{"formula": "clean GaN(10-10)", "case": "reaction Ge (adatom) + Ga (top layer) → Ge (top layer) + Ga (adatom) (an adatom's exchange into the top layer), 1.32 nm² cell", "xc": "transition-state theory on RPBE//r2SCAN+rVV10", "remark": "not checked against measurements", "base-10 logarithm of the barrier-crossing rate constant in s⁻¹ at 700 °C": 6.9, "base-10 logarithm of the barrier-crossing rate constant in s⁻¹ at 900 °C": 7.9, "base-10 logarithm of the barrier-crossing rate constant in s⁻¹ at 1100 °C": 8.6}
{"formula": "α-cristobalite SiO2(101) with 4.9 single silanols per nm²", "case": "reaction O-MoCl4* + H2O → O-MoCl3(OH)* + HCl (co-reactant's ligand exchange; following O-H* + MoCl5 → O-MoCl4* + HCl; the grafted Mo is bonded to one O of the surface), 1.63 nm² cell", "xc": "transition-state theory on r2SCAN+rVV10", "remark": "this method missed its lab check on barriers; a lower path may exist; the products lie above the transition state", "base-10 logarithm of the rate constant (s⁻¹) at 400 °C, with the adsorbed state as the initial state": 5.8}
{"formula": "clean Si(001)-(2×1)", "case": "reaction SiH4(g) → SiH3* + H* (dissociative adsorption; SiH3 goes to the Ge atom and H to the Si atom) at neighbouring atoms of two dimers in one row (bare Si and bare Ge), 2.36 nm² supercell", "xc": "transition-state theory on r2SCAN+rVV10", "remark": "this method missed its lab check on barriers; a state with two lone dangling bonds may have a lower, spin-polarized form", "base-10 logarithm of the rate constant (s⁻¹) at 800 °C, with the adsorbed state as the initial state": 10.1, "base-10 logarithm of the rate constant (s⁻¹) at 1000 °C, with the adsorbed state as the initial state": 10.5}
{"formula": "otherwise clean AlN(10-10) surface", "case": "reaction H* + H* → H2(g) (recombinative desorption) at two bonded surface atoms (Al-H and N-H), 1.23 nm² supercell", "xc": "transition-state theory on RPBE//r2SCAN+rVV10", "remark": "r2SCAN+rVV10 missed its lab check on barriers", "base-10 logarithm of the barrier-crossing rate constant in s⁻¹ at 1100 °C": 6.9, "base-10 logarithm of the barrier-crossing rate constant in s⁻¹ at 1350 °C": 7.9, "base-10 logarithm of the barrier-crossing rate constant in s⁻¹ at 1600 °C": 8.6}
{"formula": "otherwise clean Ge(001)-2×1 with its in-plane lattice constant strained by −1.5%", "case": "reaction Cl* + H* → HCl(g) (recombinative desorption) at the two atoms of one dimer (Ge-Cl and Ge-H), 2.48 nm² supercell", "xc": "transition-state theory on rev-vdW-DF2//r2SCAN+rVV10", "remark": "r2SCAN+rVV10 missed its lab check on barriers; the products lie above the transition state", "base-10 logarithm of the barrier-crossing rate constant in s⁻¹ at 300 °C": 1.4, "base-10 logarithm of the barrier-crossing rate constant in s⁻¹ at 400 °C": 3.1, "base-10 logarithm of the barrier-crossing rate constant in s⁻¹ at 500 °C": 4.4}
{"formula": "otherwise H-covered Si(001)-2×1 with rebonded SB steps", "case": "reaction PH3(g) → PH2* + H* (dissociative adsorption) at the two atoms of the upper terrace's last dimer (bare Si and bare Si), 4.73 nm² cell", "xc": "transition-state theory on HSE06-D3(BJ)//r2SCAN+rVV10", "remark": "r2SCAN+rVV10 missed its lab check on barriers", "base-10 logarithm of the rate constant (s⁻¹) at 1000 °C, with the adsorbed state as the initial state": 10.6}
{"formula": "otherwise H-covered GaN(0001)", "case": "reaction NH2* + H* → NH3(g) (recombinative desorption) at two neighbouring top atoms (B-NH2 and Ga-H), H on three top atoms in four, 1.05 nm² cell", "xc": "transition-state theory on r2SCAN+rVV10", "remark": "this method missed its lab check on barriers; the products lie above the transition state; the reference surface relaxed to a lower form", "base-10 logarithm of the barrier-crossing rate constant in s⁻¹ at 700 °C": 5.7, "base-10 logarithm of the barrier-crossing rate constant in s⁻¹ at 900 °C": 6.9, "base-10 logarithm of the barrier-crossing rate constant in s⁻¹ at 1100 °C": 7.8}
{"formula": "non-crystalline HfO2 with 6.7 surface OH per nm²", "case": "reaction O-HfCl3* + H2O → O-HfCl2(OH)* + HCl (co-reactant's ligand exchange; following O-H* + HfCl4 → O-HfCl3* + HCl; the grafted Hf is bonded to one O and one OH of the surface), 1.19 nm² supercell", "xc": "transition-state theory on HSE06-D3(BJ)//r2SCAN+rVV10", "remark": "r2SCAN+rVV10 missed its lab check on barriers; one patch of a glass that a learned potential made; the barrier may be largely the molecule's release from another site; the products lie above the transition state", "base-10 logarithm of the rate constant (s⁻¹) at 400 °C, with the adsorbed state as the initial state": 5.9}
{"formula": "otherwise H-terminated GaN(0001) with one Sc atom substituted at the nearest equivalent top-layer site not bonded to the reaction site", "case": "reaction CH3* + H* → CH4(g) (recombinative desorption) at two neighbouring top atoms (Ga-CH3 and Ga-H), three-quarters of the surface atoms H-terminated, A = 1.05 nm² per cell", "xc": "transition-state theory on rev-vdW-DF2//r2SCAN+rVV10", "remark": "r2SCAN+rVV10 missed its lab check on barriers; the surface rearranged as it relaxed", "base-10 logarithm of the barrier-crossing rate constant in s⁻¹ at 700 °C": -3.9, "base-10 logarithm of the barrier-crossing rate constant in s⁻¹ at 900 °C": -1.0, "base-10 logarithm of the barrier-crossing rate constant in s⁻¹ at 1100 °C": 1.1}
{"formula": "hydrogen-terminated 4H-SiC (000-1) with bilayer-height steps", "case": "reaction H* + H* → H2(g) (recombinative desorption) at an atom of a step's edge and a top atom bonded to it (Si-H and C-H), 2.62 nm² supercell", "xc": "transition-state theory on HSE06-D3(BJ)//r2SCAN+rVV10", "remark": "r2SCAN+rVV10 missed its lab check on barriers", "base-10 logarithm of the barrier-crossing rate constant in s⁻¹ at 1100 °C": 1.3, "base-10 logarithm of the barrier-crossing rate constant in s⁻¹ at 1350 °C": 3.2, "base-10 logarithm of the barrier-crossing rate constant in s⁻¹ at 1600 °C": 4.6}
{"formula": "Re(0001) with 1.0×10¹⁴ F/cm² on its terrace", "case": "etch step *ReF4 + *F → ReF5(g) (the Re is an adatom, and takes F from the terrace), 1.05 nm² supercell", "xc": "transition-state theory on r2SCAN+rVV10", "remark": "not checked against measurements; a higher saddle may lie on the way; the products lie above the transition state", "log10 of the first-order rate constant k (s⁻¹) for crossing the barrier at 25 °C": -0.4, "log10 of the first-order rate constant k (s⁻¹) for crossing the barrier at 250 °C": 5.1, "log10 of the first-order rate constant k (s⁻¹) for crossing the barrier at 600 °C": 8.0}
{"formula": "β-Si3N4 (0001) surface with NH2 and NH densities of 6.0 and 6.0 nm⁻², respectively", "case": "reaction N-Ta(NMe2)4* + NH3 → N-Ta(NH2)(NMe2)3* + HNMe2 (co-reactant's ligand exchange; following N-H* + Ta(NMe2)5 → N-Ta(NMe2)4* + HNMe2; the grafted Ta is bonded to one NH of the surface), 1.50 nm² supercell", "xc": "transition-state theory on ωB97M-V//r2SCAN+rVV10", "remark": "r2SCAN+rVV10 missed its lab check on barriers", "base-10 logarithm of the rate constant (s⁻¹) at 300 °C, with the adsorbed state as the initial state": 3.9, "base-10 logarithm of the rate constant (s⁻¹) at 400 °C, with the adsorbed state as the initial state": 4.9}